First-principles data

* Ba2CdOsO6 in Fm-3m: MACE-MPA-0 (machine-learned potential) arithmetic mean of the Voigt and Reuss shear moduli 45.89 GPa, Hill-averaged Young's modulus 121.3 GPa, elastic tensor component C11 180.2 GPa, elastic tensor component C12 80.40 GPa, elastic tensor component C44 43.40 GPa, ν_VRH 0.322